Simulation summary

We ran r²SCAN+rVV10 on tetragonal (P42/nmc) ZrO2 with Mg on 6.25% of the cation sites and W on 6.25% of the cation sites (stress-free, one quasi-random Zr28Mg2W2O64 cell) (remark: the tetragonal cell is distorted, and is tetragonal only on average) and found that its mean Born effective charge of Mg is 2.33 e, its mean Born effective charge of Zr is 5.42 e, its mean Born effective charge of W is 6.83 e and its mean Born effective charge of O is -2.66 e.